| crystal | case | functional | remark | initial-state O 1s core-level shift (CLS) from the mean O binding energy in the defect-free film [eV] | O 1s binding energy shift in the initial-state approximation, relative to the same atom without the defect [eV] |
|---|---|---|---|---|---|
| amorphous form of InGaZnO4 | O atom (bonded to 3 In and 1 Ga; 2.95 Å from the defect) at an O vacancy (charge 0; the missing O was bonded to 1 In and 3 Ga; nearest metals Ga at 1.8 Å, Ga at 2.3 Å, Ga at 2.3 Å, In at 2.4 Å and Ga at 3.6 Å) | r²SCAN | not checked against measurements; a learned potential made the glass; it may ionize in a larger cell; with the core hole its sign may differ | 0.43 | 0.34 |